Simulation summary

Cd₃SSeTe(101̄0) surface [P6₃mc], 7.5-Å-thick slab by mBEEF (remark: doubtful: it includes the strain energy of another functional's geometry) -> surface energy per unit area 0.2 J/m^2
SrPtAgGa2 [P4/nmm], (100) surface, 8.8 Å film by r2SCAN -> surface energy per unit area 1.0 J/m^2